Calculated properties

Crystal, Symmetry, System, measured, Functional, Result
Pb2Sn2SeTe3, P1, "Sb substituting for Se, 1 in 4", -, optPBE-vdW, energy of substitution 1.42 eV
TaSnSSe3, -, two-dimensional crystal, -, r2SCAN meta-GGA, density of states N(E) averaged over approximately EF ± 0.4 eV 0.315 states/eV per atom
TiCoNiGa, F-43m, -, -, MACE-MPA-0 (machine-learned potential), K0 178 GPa
SrAu2Ga, P63/mmc, -, -, HSE06 hybrid DFT, density of states N(E) averaged over approximately EF ± 0.2 eV 0.384 states/eV per atom
TiCoPtAl, I-4m2, -, -, HSE06 hybrid DFT, average volume per atom 13.5 Å3/atom
CoNi5(010), Cmmm, 10.4 Å thick film, -, optB88-vdW, net magnetic moment μ 0.84 μ_B/atom
SrMg2PtIn, I4mm, "Hg_{In} defect, 1 of 5 replaced", -, r2SCAN meta-GGA, energy of substitution -0.18 eV
RhPt4Al5(110), P4/m, 19.1 Å thick film, -, r²SCAN+SOC, density of states N(E) averaged over approximately EF ± 0.2 eV 0.356 states/eV per atom
Sr2InSn(100), P2_1/m, 12.5 Å thick film, -, MACE-MPA-0 (machine-learned potential), γ_surf 0.56 J/m^2
CrB-type ZrAl, Cmcm, "Na substituting for Zr, 1 in 12", -, optB88-vdW, density of states N(E) averaged over approximately EF ± 0.4 eV 0.788 states/eV per atom
MgCu6Al, Amm2, -, -, PET-OMAD-S (machine-learned potential), average volume per atom 12.4 Å3/atom
ZnGa4As4S, R3m, "(11-20) surface, 6.0 Å film", -, DFT (PBEsol), E_vac − E_VBM 5.13 eV
AgTl2I3, R-3, "Br_{I} defect (1-fold site), 1 of 18 replaced", -, HSE06 hybrid DFT, calculated maximum gap around the Fermi energy 3.225 eV; calculated energy gap between occupied and unoccupied states 3.225 eV
Al2O3(010), C2/c, 11.5 Å thick film, Al2O3 (phase not stated): mean surface energy = 0.905 J/m² (polycrystal), rigid-ion Morse (force field), γ_surf 2.32 J/m^2
wurtzite-stannite Cu2CdSiSe4, -, "Sn_{Se} defect (site 2 of 3), 1 of 16 replaced", -, r2SCAN meta-GGA, energy of substitution 2.50 eV
NaBaTa2O6, Cmmm, "neutral V_{Ta} defect, cell size N_atoms = 30", -, HISS, density of states N(E) averaged over approximately EF ± 0.4 eV 0.436 states/eV per atom
Mg2Zn2S3Te, Cm, -, -, HSE06 hybrid DFT, electron band mass 0.21 m_e
CaMnF6(001), Fm-3m, 8.1 Å thick film, -, HSE06 hybrid DFT, E_vac − E_VBM 10.83 eV
Co2PtNi3, R-3m, "(0001) surface, 6.2 Å film", -, r2SCAN meta-GGA, net magnetic moment μ 1.14 μ_B/atom
BaSbAs, P3m1, -, -, DFT (PBEsol), density of states N(E) averaged over approximately EF ± 0.4 eV 0.316 states/eV per atom
Nb2W6Mo3(110), C2/m, 13.2 Å thick film, -, DFT (PBEsol), γ_surf 3.41 J/m^2
MgSc3Fe2(110), P4/mmm, 8.8 Å thick film, -, r2SCAN meta-GGA, mean nearest-neighbour (NN) spacing 2.684 angstrom; film thickness (nucleus to nucleus) 7.582 angstrom; minimum interatomic distance 2.572 angstrom
LaScP(100), I4/mmm, 6.3 Å thick film, -, HSE06 hybrid DFT, density of states N(E) averaged over approximately EF ± 0.2 eV 0.684 states/eV per atom
TaW2Mo(110), P4mm, 9.0 Å thick film, -, r2SCAN meta-GGA, density of states N(E) averaged over approximately EF ± 0.2 eV 0.648 states/eV per atom